According to rev-vdW-DF2, B1 SrO has a TO phonon at Γ of 211 cm⁻¹. Experimentally, it has a zone-centre TO phonon of 227 cm⁻¹.
According to DFT-r2SCAN, ceria (CeO2) in Fm-3m, No. 225 has a TO phonon at Γ of 267 cm⁻¹. Measurements on CeO2 (Fm-3m) find a zone-centre TO phonon of 275 cm⁻¹ (fluorite).
At the BEEF-vdW level, InSb-I shows a TO phonon at Γ of 161 cm⁻¹. Measurements on it find a zone-centre TO phonon of 179.1 cm⁻¹ (zincblende, 300 K, infrared reflection or Raman).
At the PBE+D3 level, RbFeMo2O8 in P-3m1, No. 164 (remark: D3 may have made this false; the highest polar mode's) shows a TO phonon at Γ of 929 cm⁻¹.
At the r²SCANh level, wurtzite BeO in P63mc, No. 186 (remark: the highest polar mode's) shows a TO phonon at Γ of 745 cm⁻¹. Measurements on it find a zone-centre TO phonon of 702 cm⁻¹ (infrared Lorentz oscillator parameter).
According to DFT-r2SCAN, cubic SrF2 in Fm-3m, No. 225 has a TO phonon at Γ of 221 cm⁻¹. Measurements on it find a zone-centre TO phonon of 217 cm⁻¹ (fluorite).
According to DFT-r2SCAN, fluorite-type SrCl2 has a TO phonon at Γ of 140 cm⁻¹. As measured, it has a zone-centre TO phonon of 141 cm⁻¹ (fluorite, F1u mode, infrared).
At the r²SCAN-L level, rock-salt KCl shows a TO phonon at Γ of 149 cm⁻¹. Experiment gives it a zone-centre TO phonon of 149 cm⁻¹ (NaCl structure, 80 K, inelastic neutron scattering).
According to B3LYP, β-GaN has a TO phonon at Γ of 532 cm⁻¹. Measurements on it find a zone-centre TO phonon of 554 cm⁻¹ (zincblende, Raman).
According to HSE06+D3, K3YF6 in P21/c (remark: the highest polar mode's) has a TO phonon at Γ of 420 cm⁻¹.
According to revPBE+D3, rock-salt AgBr in Fm-3m, No. 225 has a TO phonon at Γ of 93.8 cm⁻¹. In the lab, AgBr (Fm-3m) shows a zone-centre TO phonon of 80.2 cm⁻¹.
At the DFT (LDA) level, tetragonal BiOI in P4/nmm, No. 129 (remark: the highest polar mode's) shows a TO phonon at Γ of 440 cm⁻¹.
At the AM05 level, cubic InAs in F-43m, No. 216 shows a TO phonon at Γ of 207 cm⁻¹. When InAs (F-43m) is measured, the zone-centre TO phonon is 27.1 meV, or 219 cm⁻¹ (300 K).
According to PBE0, perovskite YFeO3 (remark: the highest polar mode's) has a TO phonon at Γ of 556 cm⁻¹.
At the revPBE+D3 level, perovskite KCoF3 (remark: the highest polar mode's) shows a TO phonon at Γ of 381 cm⁻¹.
According to revPBE, rock-salt BaO has a TO phonon at Γ of 54.6 cm⁻¹. As measured, it has a zone-centre TO phonon of 132 cm⁻¹ (cubic).
According to B3LYP, t-Na3SbS4 (remark: the highest polar mode's) has a TO phonon at Γ of 378 cm⁻¹.
According to B3LYP, perovskite KCuF3 in I4/mcm (remark: the highest polar mode's) has a TO phonon at Γ of 482 cm⁻¹.
At the PBE+U level, inverse spinel MgFe2O4 in Imma, No. 74 (remark: the highest polar mode's) shows a TO phonon at Γ of 639 cm⁻¹.
At the HSE06+D3 level, AlSb in F-43m, No. 216 shows a TO phonon at Γ of 333 cm⁻¹. Measurements on it find a zone-centre TO phonon of 318.8 cm⁻¹ (Raman).
At the RPBE level, orthorhombic NdGaO3 (remark: the highest polar mode's) shows a TO phonon at Γ of 527 cm⁻¹.
According to HSE06+D3, KF in Fm-3m has a TO phonon at Γ of 202 cm⁻¹. Experimentally, it has a zone-centre TO phonon of 190 cm⁻¹ (cubic).
At the PBE+U level, LiV3O8 in P21/m, No. 11 (remark: the highest polar mode's) shows a TO phonon at Γ of 1011 cm⁻¹.
At the MS2 level, γ-CuI shows a TO phonon at Γ of 134 cm⁻¹. As measured, it has a zone-centre TO phonon of 128 cm⁻¹ (zinc blende, 190 K, Raman).